compound	method	shortest interfacial F–Al bond, adsorbate F to surface Al [Å]
RuAl(110) slab, Al/Ru-terminated, with adsorbed atomic F	rev-vdW-DF2	1.96